PBEsol predicts that a (10-10)-oriented rhombohedral NbHfC2 surface (#166) (3.7 Å thick layer) has a surface energy of 3.14 J/m².
PBE gives a (11-20)-oriented hexagonal MoPH surface (#187) (6.1 Å thick layer) a surface energy of 1.35 J/m².